Computed values

[LAK + Boltzmann transport with a constant relaxation time] Sc5Re2C7 (No. 65), r²SCAN meta-GGA geometry, axes labelled b, a, c from longest to shortest (remark: the same calculation in r2SCAN missed its lab check on Hall coefficients for a constant mean free path; a component's sign depends on the scattering that is assumed; so anisotropic that a polycrystal's value can lie far from the mean): weak-field ordinary Hall coefficient at 295 K with the magnetic field along the a axis = 6.74 ×10⁻¹⁰ m³/C, ordinary low-field Hall coefficient RH for B ∥ b at 295 K (negative for electrons) = 0.497 ×10⁻¹⁰ m³/C, 295 K low-field ordinary Hall coefficient (B along c, electrons negative, holes positive) = 19.9 ×10⁻¹⁰ m³/C, orientation-averaged normal Hall coefficient at 295 K (low field, negative for n-type conduction) = 9.06 ×10⁻¹⁰ m³/C
[HSE06 + Boltzmann transport with a constant relaxation time] filled β-Mn-type Mo3Pd2N, structure optimized with r2SCAN (remark: the same calculation in r2SCAN missed its lab check on Hall coefficients for a constant mean free path; the mean Hall coefficient's sign depends on the scattering that is assumed): ordinary RH (295 K, B → 0) = 5.70 ×10⁻¹⁰ m³/C
[r2SCAN + Boltzmann transport with a constant relaxation time] Zr5CuBi3 (No. 193), structure optimized with r2SCAN (remark: this method missed its lab check on Hall coefficients for a constant mean free path; so anisotropic that a polycrystal's value can lie far from the mean): weak-field ordinary Hall coefficient at 295 K with the magnetic field along the a axis = 4.04 ×10⁻¹⁰ m³/C, 295 K low-field ordinary Hall coefficient (B along c, electrons negative, holes positive) = -9.63 ×10⁻¹⁰ m³/C, orientation-averaged normal Hall coefficient at 295 K (low field, negative for n-type conduction) = -0.520 ×10⁻¹⁰ m³/C
[r2SCAN + SOC + Boltzmann transport with a constant relaxation time] fcc Tl, structure optimized with r2SCAN (remark: the same calculation in r2SCAN missed its lab check on Hall coefficients for a constant mean free path; the lattice has imaginary phonons at 295 K in one or more functionals): ordinary RH (295 K, B → 0) = -0.200 ×10⁻¹⁰ m³/C